| formula | system | functional | remark | quadrupole coupling C_Q of ¹⁷O [MHz] |
|---|---|---|---|---|
| amorphous InGaZnO4 | O atom (bonded to 1 In and 3 Zn; 2.71 Å from the defect) at an O vacancy with one H 2.2 Å away (charge -1; as H on metal; the missing O was bonded to 1 Ga and 2 Zn; the metals nearest to the vacant site are Zn at 1.6 Å, Ga at 1.7 Å, Zn at 1.7 Å, Zn at 2.7 Å and Zn at 3.3 Å) | LAK on r²SCAN geometries | such values missed their lab check; a learned potential made the glass; it may ionize in a larger cell; metals trap two of the electrons, and in HSE06 such forms are almost never as stable as charge +1; the sign means little, as η is near 1 | 1.78 |